hexagonal PbCdSSe (space group P6<sub>3</sub>mc) by GLLB-SC => theoretical band gap 2.2 eV